Simulation summary

Compound, Case, Theory, Remark, Result
OH-terminated amorphous HfO2 (6.7 OH nm⁻²), "reaction O-H* + HfCpCl3 → O-Hf(C5H5)Cl2* + HCl (HfCpCl3 = trichloro(cyclopentadienyl)hafnium) at a full inhibitor layer of acetylacetone (enol) (bound by Hacac + OH* → C5H7O2* + H2O; 3.3 per nm²), less one molecule per cell,, 1.19 nm² cell, gas at 10 Pa", transition-state theory on ωB97M-V//r2SCAN+rVV10, "not checked against measurements; from a constrained structure, not a true saddle; one patch of a glass that a learned potential made; the inhibitors move aside, over an unknown barrier; the true top may be higher; with estimated vibrations", Arrhenius activation energy of the reaction from the adsorbed state (250 °C) 0.65 eV; log10 of the rate constant of the reaction from the adsorbed state in s⁻¹ (250 °C) 4.8; log10 of the reaction probability per collision (250 °C) -8.5
clean Cu(111) surface, "reaction Ru(tmm)(CO)3 → Ru(CO)3* + tmm* (Ru(tmm)(CO)3 = tricarbonyl(trimethylenemethane)ruthenium) at a full inhibitor layer of 1,2,4-triazole (bound by triazole → C2H2N3* + ½ H2; 5.4 per nm²), 1.48 nm² cell, gas at 10 Pa", transition-state theory on optB88-vdW//r2SCAN+rVV10, "not checked against measurements; a lower path may exist; from a constrained structure, not a true saddle; the inhibitors move aside, over an unknown barrier; with estimated vibrations", log10 of the rate constant of the reaction from the adsorbed state in s⁻¹ (250 °C) -5.8
bare amorphous Al2O3 surface, "reaction Ru(PhEt)(Et-chd) → Ru(PhEt)* + Et-chd (Ru(PhEt)(Et-chd) = (1-ethyl-1,4-cyclohexadiene)(ethylbenzene)ruthenium), 1.11 nm² cell", rev-vdW-DF2//r2SCAN+rVV10, not checked against measurements; one patch of a glass that a learned potential made, reaction energy (from the separated reactants to the adsorbed products) -0.49 eV; reaction energy (from the separated reactants to the separated products) 0.38 eV
bare TiN(100), "reaction Ru(EtCp)(NC4H4) → Ru(EtCp)* + NC4H4* (Ru(EtCp)(NC4H4) = (ethylcyclopentadienyl)(pyrrolyl)ruthenium), 1.16 nm² cell, gas at 10 Pa", transition-state theory on optB88-vdW//r2SCAN+rVV10, "r2SCAN+rVV10 missed its lab check on sticking probabilities; a higher saddle may lie on the way; a lower, reacted state exists; an approximate top, which may be no true saddle; with estimated vibrations", Arrhenius activation energy of the reaction from the adsorbed state (250 °C) 1.06 eV; log10 of the rate constant of the reaction from the adsorbed state in s⁻¹ (250 °C) 3.0; log10 of the reverse rate constant in s⁻¹ (250 °C) -6.2; log10 of the reaction probability per collision (250 °C) -0.3
clean Ru(0001) surface, "reaction CoCp2 → C10H9Co* + H* (by C-H scission; CoCp2 = bis(cyclopentadienyl)cobalt) at a full inhibitor layer of (dimethylamino)trimethylsilane (bound by SiMe3(NMe2) → SiC5H14N* + ½ H2; 1.9 per nm²), less one molecule per cell,, 1.57 nm² cell", optB88-vdW//r2SCAN+rVV10, not checked against measurements, reaction energy (from the separated reactants to the adsorbed products) -1.83 eV
clean W(110) surface, "MoOF4 adsorbed on a full inhibitor layer of butanethiol (bound by BuSH → C4H9S* + ½ H2; 6.1 per nm²), less one molecule per cell,, 1.48 nm² cell", optB88-vdW//r2SCAN+rVV10, "not checked against measurements; it binds more strongly between the inhibitors; the adsorbed precursor is ionized, so this holds only at about one per cell; the reference layer relaxed to a lower form", molecular adsorption energy (negative if bound) -1.67 eV
methylated amorphous SiO2 with 2.8 Si-CH3/nm² and 1.4 OH/nm² (model of SiOCH), "bis(hexafluoroacetylacetonato)copper adsorbed, 2.90 nm² cell", transition-state theory on rev-vdW-DF2//r2SCAN+rVV10, not checked against measurements; one patch of a glass that a learned potential made; the slab may have a lower form, Arrhenius activation energy of molecular desorption (250 °C) 0.88 eV; log10 of the rate constant of molecular desorption in s⁻¹ (150 °C) 8.3; log10 of the rate constant of molecular desorption in s⁻¹ (250 °C) 10.3; log10 of the rate constant of molecular desorption in s⁻¹ (350 °C) 11.7; log10 of the rate constant of molecular desorption in s⁻¹ (450 °C) 12.6
native-oxide model for ruthenium consisting of a disordered RuO2 layer on Ru(0001) with 3.8 OH per square nanometre, "trichloro(cyclopentadienyl)hafnium adsorbed, 1.57 nm² cell, gas at 10 Pa", transition-state theory on rev-vdW-DF2//r2SCAN+rVV10, not checked against measurements; a structure isn't fully relaxed; includes a change of the surface's moments; its electronic state is in doubt; one patch of a glass that a learned potential made, "log10 of the equilibrium fractional coverage by the intact molecule, ignoring reactions (250 °C) -0.7"
clean Mo(110) surface, "reaction Mo(CO)6 → Mo(CO)5* + CO* at a full inhibitor layer of hexanethiol (bound by HexSH → C6H13S* + ½ H2; 5.9 per nm²), 1.54 nm² cell", rev-vdW-DF2//r2SCAN+rVV10, "not checked against measurements; a structure isn't fully relaxed; the inhibitors move aside, over an unknown barrier; the top may be a constrained point on the way into the layer", "transition-state energy (relative to the separated reactants) 5.01 eV; shift of the transition-state energy by the inhibitor (inhibited less uninhibited surface, each at its best site) 9.63 eV"
clean Co(0001) surface, "reaction C4H10O3P* + H2O → BuPO3H2 + OH* at a full inhibitor layer of butylphosphonic acid (bound by BuPO3H2 → PC4H10O3* + ½ H2; 5.4 per nm²), 1.47 nm² cell", r2SCAN+rVV10, a structure isn't fully relaxed, "H-O distance at the transition state (a bond that the reaction forms) 1.16 Å; O-H distance at the transition state (a bond that the reaction breaks) 1.22 Å; O-Co distance at the transition state (a bond that the reaction breaks, shorter of two) 2.08 Å; O-Co distance at the transition state (a bond that the reaction breaks, longer of two) 2.83 Å; lower bound on the transition state's imaginary frequency 415 cm-1; zero-point correction to the transition-state energy (relative to the separated reactants) 0.03 eV"
"amorphous Ta2O5 with 4.7 OH per nm², carrying the product of O-H* + Ru(acac)2(CO)2 → O-Ru(acac)(CO)2* + Hacac", "H2 adsorbed, 1.27 nm² cell", transition-state theory on rev-vdW-DF2//r2SCAN+rVV10, not checked against measurements; one patch of a glass that a learned potential made; the precursor's own reaction is doubtful; the reference surface relaxed to a lower form; the slab has a lower form, log10 of the rate constant of molecular desorption in s⁻¹ (150 °C) 12.5; log10 of the rate constant of molecular desorption in s⁻¹ (250 °C) 12.5; log10 of the rate constant of molecular desorption in s⁻¹ (350 °C) 12.5; log10 of the rate constant of molecular desorption in s⁻¹ (450 °C) 12.4
a-Si3N4 with 4.3 NH2/nm² and 4.3 NH/nm², "bis(acetylacetonato)dicarbonylruthenium adsorbed, 2.33 nm² cell", HSE06-D3(BJ)//r2SCAN+rVV10, not checked against measurements; one patch of a glass that a learned potential made; the slab has a lower form, molecular adsorption energy (negative if bound) -1.15 eV